Simulation summary

[transition-state theory on rev-vdW-DF2//r2SCAN+rVV10] a-SiO₂ with a surface OH coverage of 4.1 per nm², reaction O-H* + PH3 → O-PH2* + H2, cell footprint 1.45 nm², gas pressure set to 10 Pa (remark: this method missed its lab check on sticking probabilities; one patch of a glass that a learned potential made; the slab has a lower form): activation energy of the reaction from the adsorbed state, from the local Arrhenius slope at 250 °C = 2.70 eV, log10 of the forward rate constant from the adsorbed state (s⁻¹) at 250 °C = -15.0, log kb (base 10, backward reaction, s⁻¹) at 250 °C = -11.7, log10 of the reactive sticking coefficient at 250 °C = -26.3